Calculated properties

single adsorbed platinum atom on (100)-oriented copper strained 1.5% in biaxial tension by r2SCAN+rVV10 => energy change on exchange with a top-layer atom -0.542 eV
single Mo adatom on Mo(110) with a 3:1 Mo:In mixed surface layer by r2SCAN+rVV10 (remark: the added element's arrangement is assumed) => energy change on exchange with a top-layer atom -1.188 eV
single adatom of Mo on W(110) with one quarter of its top-layer sites taken by Si by r2SCAN+rVV10 (remark: the added element's arrangement is assumed) => energy change on exchange with a top-layer atom -1.391 eV